Simulation summary

Calculations on the reaction Al(OCH3)2* + F* + CH3OH(g) → Al(OCH3)3* + HF(g) at a top Al atom (originally bonded to 2 O and 2 F) on non-crystalline Al2O3 with 7.2 F atoms per square nanometre (1.11 nm² slab cell) with ωB97M-V//r²SCAN+rVV10 (remark: not checked against measurements; a state may be metastable; one patch of a glass that a learned potential made; the surface is metastable, as it has a lower form) yield a ΔE_uptake of the ligand of 0.80 eV.
With r²SCAN+rVV10, we obtain for the reaction Al* + PMe3(g) → Al(PMe3)* at a top Al atom (originally bonded to 5 F) on (11-20) face of alpha-AlF3 (1.39 nm² slab cell) (remark: not checked against measurements) a ΔE_uptake of the ligand of -1.80 eV.